the Sr(HF2)2 (110) surface [Fddd, orthorhombic] was studied in r²SCAN, where its VBM depth below vacuum equals 9.56 eV.
the KPt3Ga2 (30-31) surface [P6/mmm, hexagonal] was studied in r²SCAN, where its specific surface energy equals 1.11 J/m2.
the Mg5RhPd5Pb (001) surface [P4/mmm, tetragonal] was studied in r²SCAN (remark: on (001), next to Pd), where its r2SCAN energy of H2S fragments coadsorbed on neighboring sites equals -0.71 eV.
Within r²SCAN, ordered AlAs0.25P0.75 [Pmn2_1, orthorhombic] is found to have a formation energy from the elements of -0.71 eV per atom.
GdAg8Hg16Ga7S32 [P-42m, tetragonal] was studied in r²SCAN, where its formation energy from the elements equals -0.46 eV per atom.
Within HSE, ordered GeTe0.8S0.2 [Imm2, orthorhombic] is found to have a computed smallest direct band-gap energy E_g,dir of 0.68 eV.
the Ca4IrIn (01-1) surface [P-1, triclinic] was studied in learned potential, on a structure that it relaxed and DFT didn't, where its ΔE_O* (MLFF energy and relaxation, not DFT-relaxed) equals -1.98 eV, its ML-potential ΔE_ads(OH) on the ML-relaxed, not DFT-relaxed, structure equals -2.41 eV and its machine-learning force field (MLFF) ΔE_ads(O) − ΔE_ads(OH) after MLFF relaxation with no DFT refinement equals 0.42 eV.
Within r2SCAN+rVV10, Li3Cu2Al3Se6I2 [I-43m, cubic] is found to have a volume per atom of 23.5 Å3/atom.